1. ThTl2Cl6 (space group R-3, no. 148): r2SCAN+rVV10 formation energy -2.0 eV atom⁻¹
2. BaRa5 (space group Cmmm, no. 65): r²SCAN formation energy 0.0 eV atom⁻¹
3. HfCs2Cl6 (space group P-3m1, no. 164): r²SCAN formation energy -2.3 eV atom⁻¹
4. La4Th (space group R-3m): r2SCAN+rVV10 formation energy 0.0 eV atom⁻¹